{"formula": "AgCuO4Y2(10-10) surface", "sg": "No. 187", "case": "top layer AgO2, then 2 Y, from the bulk band edges", "xc": "r2SCAN", "electron affinity [eV]": 2.55}
{"formula": "BaIn2Se4(011) surface", "sg": "No. 70", "case": "top layer 4 Se, then In, from the bulk band edges", "xc": "HSE06", "ionization potential [eV]": 6.42}
{"formula": "β-Al2Ca3N4(101) surface", "case": "top layer Al, then N, from the bulk band edges", "xc": "HSE06", "ionization potential [eV]": 3.54}
{"formula": "Ba3I2Si", "sg": "No. 70", "case": "Vac(Si)^0, silicon-rich environment", "xc": "r2SCAN+rVV10", "unrelaxed formation energy [eV]": 1.67, "change of net moment [μB]": 0.0}